DFT results

compound & functional & remark & ΔrE for separately adsorbed species [eV] \\
\hline
dissociation of adsorbed SiCl₃I into adsorbed SiCl₂I and an adsorbed Cl atom on Si-terminated IrSi(011) (axes b < a < c) & optB88-vdW//rev-vdW-DF2 & not checked against measurements & -1.70 \\